First-principles data

A Zn atom (bonded to 4 O; 3.95 Å from the defect) at an O vacancy (charge 0; the missing O was bonded to 1 In, 1 Ga and 1 Zn; nearest metals Ga at 1.5 Å, Zn at 1.8 Å, In at 1.8 Å, In at 3.4 Å and Zn at 3.4 Å) in amorphous phase of InGaZnO$_4$ (3 K/ps quench) was studied in DFT-r2SCAN (remark: such values missed their lab check; a learned potential made the glass), where its QCC C_Q for Zn-67 equals -20.9 MHz and its η (EFG) equals 0.66.
A Zn atom (bonded to 4 O at 1.95 to 2.14 Å) in amorphous In-Zn oxide (In:Zn = 1:3) (defect-free, quenched sample 1) was studied in r2SCAN with semicore states (remark: such values missed their lab check; a learned potential made the glass), where its QCC C_Q for Zn-67 equals 21.1 MHz.
A Zn atom (bonded to 4 O; 3.15 Å from the defect) at interstitial H (charge -1; as H on metal; nearest metals Zn at 1.7 Å, In at 1.9 Å, Zn at 2.8 Å, Zn at 2.9 Å and Zn at 3.2 Å) in amorphous In-Ga-Zn oxide (In:Ga:Zn = 1:3:6) was studied in DFT-r2SCAN (remark: such values missed their lab check; a learned potential made the glass; usually not the lowest form at this charge), where its QCC C_Q for Zn-67 equals 27.2 MHz and its η (EFG) equals 0.30.
A Zn atom (bonded to 4 O; 3.57 Å from the defect) at an O vacancy holding one H (charge -1; as H on metal; the missing O was bonded to 1 In, 1 Ga and 2 Zn; nearest metals Zn at 1.9 Å, Ga at 1.9 Å, In at 2.2 Å, Zn at 2.3 Å and Zn at 3.4 Å) in a-InGaZnO (In:Ga:Zn = 5:1:6) was studied in DFT-r2SCAN (remark: such values missed their lab check; a learned potential made the glass; it may ionize in a larger cell; metals trap two of the electrons, and in HSE06 such forms are almost never as stable as charge +1), where its QCC C_Q for Zn-67 equals 20.5 MHz and its η (EFG) equals 0.46.
Within HSE06 on r2SCAN geometries, a Zn atom (bonded to 4 O; 3.95 Å from the defect) at interstitial H (charge -1; as H on metal; nearest metals In at 1.9 Å, In at 2.0 Å, Zn at 3.1 Å, Zn at 3.3 Å and Zn at 3.5 Å) in a-InGaZnO (In:Ga:Zn = 2:1:2) (remark: such values missed their lab check; a learned potential made the glass; usually not the lowest form at this charge; includes a lasting rearrangement of the glass; the sign means little, as η is near 1) is found to have a QCC C_Q for Zn-67 of 17.1 MHz.
Within HSE06 on r2SCAN geometries, a Zn atom (bonded to 3 O; 3.77 Å from the defect) at interstitial H (charge +1; as a hydroxyl; nearest metals Zn at 2.3 Å, Zn at 2.5 Å, Zn at 2.5 Å, In at 2.6 Å and Ga at 2.7 Å) in a-InGaZnO (In:Ga:Zn = 1:1:4) (remark: such values missed their lab check; a learned potential made the glass) is found to have a QCC C_Q for Zn-67 of 44.7 MHz.